With GGA-PBEsol, we obtain for the (11-20) surface of SrSi2 (P-3m1) (9.9 Å film) an average distance from each atom to its closest neighbor of 2.668 Å, a slab thickness between the outermost nuclei of 8.414 Å and a shortest interatomic contact of 2.363 Å.
Calculations on a (001) film of TiGe2 (about 11 Å thick, with Nb for the outermost Ti) with GGA-PBEsol yield an average distance from each atom to its closest neighbor of 2.618 Å, an out-of-plane distance between the outermost atoms of 9.056 Å and a nearest-neighbour separation between a substitutional atom and the host film of 2.555 Å.